DFT results

Formula & Symmetry & System & Functional & Remark & Result & expt. \\
\hline
TaCs2OI5 & I4mm & - & TASK & - & directionally averaged hole effective mass (harmonic mean) 1.108 mₑ & - \\
SnPb2STe2 & I4/mmm & - & DFT-r2SCAN & - & directionally averaged hole effective mass (harmonic mean) 0.107 mₑ & - \\
In2SeS & P21/m & - & DFT-r2SCAN & - & directionally averaged hole effective mass (harmonic mean) 0.287 mₑ & - \\
C18H8N4O2 & C2/m & pressure: 4 GPa & rVV10 & - & directionally averaged hole effective mass (harmonic mean) 1.603 mₑ & - \\
C4Br4S3 & P-1 & - & DFT (LDA) & doubtful & directionally averaged hole effective mass (harmonic mean) 3.820 mₑ & - \\
MgPb4Se3Te2 & R-3m & - & r2SCAN+rVV10 & - & directionally averaged hole effective mass (harmonic mean) 0.160 mₑ & - \\
α-Bi2O3 & P21/c & ε_[100] = +2%, uniaxial & DFT-r2SCAN & - & directionally averaged hole effective mass (harmonic mean) 1.183 mₑ; strain energy 1.255 meV/atom; longitudinal stress in uniaxial tension (+) or compression (−) 1.270 GPa & - \\
In2CuLiSe4 & I-42m & - & DFT-PBEsol & doubtful: the gap is so narrow that the bands may be inverted & directionally averaged hole effective mass (harmonic mean) 0.197 mₑ & - \\
Bi2MoO6 & Aea2 & - & DFT-PBEsol & - & directionally averaged hole effective mass (harmonic mean) 2.449 mₑ & - \\
CaRb2Se2O8 & R-3m & - & DFT-PBEsol & doubtful & directionally averaged hole effective mass (harmonic mean) 4.066 mₑ & - \\
HgMg4Se2Te3 & R3m & +1.6% uniaxial strain along [11-20], other dimensions held & AM05 & - & directionally averaged hole effective mass (harmonic mean) 0.282 mₑ & - \\
RbKH2S2O6 & P1 & -3% uniaxial strain along [001] & DFT-PBEsol & doubtful & directionally averaged hole effective mass (harmonic mean) 4.500 mₑ & - \\
KF & Fm-3m & - & DFT-PBEsol & doubtful & directionally averaged hole effective mass (harmonic mean) 2.679 mₑ & - \\
C5H7N11O6 & P-1 & pressure: 2 GPa & optB88-vdW & doubtful & directionally averaged hole effective mass (harmonic mean) 9.085 mₑ & - \\
Os2Sb2TeS & P-1 & -1.2% uniaxial strain along [010] & DFT-PBEsol & - & directionally averaged hole effective mass (harmonic mean) 0.664 mₑ; strain energy 1.940 meV/atom; longitudinal stress in uniaxial tension (+) or compression (−) -2.551 GPa & - \\
TiZrS4 & I-4 & - & DFT-PBEsol & - & directionally averaged hole effective mass (harmonic mean) 2.035 mₑ & - \\
CO2 & Pbcn & biaxially strained by -2.25% in the (100) plane & rVV10 & - & directionally averaged hole effective mass (harmonic mean) 2.779 mₑ; strain energy 0.951 meV/atom; average in-plane normal stress (+ tensile, − compressive) -0.505 GPa & - \\
MnKCl3 & Pm-3m & biaxially strained by -3% in the (111) plane & DFT-HSE06 & doubtful & directionally averaged hole effective mass (harmonic mean) 0.953 mₑ & - \\
Mg3N2 & P-3m1 & -1.5% biaxial strain in the (11-20) plane & BLYP & - & directionally averaged hole effective mass (harmonic mean) 0.446 mₑ; strain energy 3.167 meV/atom; average in-plane normal stress (+ tensile, − compressive) -2.883 GPa & - \\
KCs2HS2O8 & C2/m & lattice parameters set to Cs2KHSe2O8 values & r2SCAN+D3(BJ)-ATM & doubtful & directionally averaged hole effective mass (harmonic mean) 7.345 mₑ & - \\
Sn3HfS8 & P3m1 & - & DFT-r2SCAN & - & directionally averaged hole effective mass (harmonic mean) 1.278 mₑ & - \\
HgCd3S4 & Amm2 & - & DFT-r2SCAN & - & directionally averaged hole effective mass (harmonic mean) 0.316 mₑ; median ħω of optical transitions 5.585 eV & - \\
Se & C2/c & - & rev-vdW-DF2 & - & directionally averaged hole effective mass (harmonic mean) 0.926 mₑ & Se (trigonal, P3121): hole mass = 1.4 m_e (density-of-states) \\
NiO & R-3m & +1.5% uniaxial strain along [1-100] & PBEsol+U & - & directionally averaged hole effective mass (harmonic mean) 0.947 mₑ; maximum atom-resolved spin moment 1.719 Bohr magnetons; strain energy 1.437 meV/atom; longitudinal stress in uniaxial tension (+) or compression (−) 3.924 GPa & unstrained NiO (NaCl type, rhombohedrally distorted, R-3m): ordered moment = 1.8 μB (for Ni); unstrained NiO (rocksalt, Fm-3m): hole mass = 6 m_e \\